Computed values

Within PET-OMAD-S (machine-learned potential), wurtzite ZnS (ε_[11-20] = +0.8%, uniaxial) is found to have a lowest optical phonon at the zone centre (negative if imaginary) of 70.57 cm⁻¹.